Simulation summary

- trigonal PtCu2Al2 (P3m1, #156), (11-20) facet, 4.1 Å slab: r²SCAN mean distance to the nearest neighbour 2.462 Å, distance between the film's outermost nuclei 2.385 Å, shortest distance between two atoms 2.445 Å
- hexagonal HfPtGa (P-62c, #190), indium-for-gallium substitution, site fraction 1/12: PBEsol substitution energy 0.67 eV
- tetragonal AgCuHgGeTe4 (I-4, #82), sodium-for-mercury substitution, site fraction 1/5: PBEsol substitution energy -0.63 eV
- cubic TaIrCu4 (F-43m, #216): MS2 density of states within about 0.4 eV of the Fermi level 0.352 states/eV per atom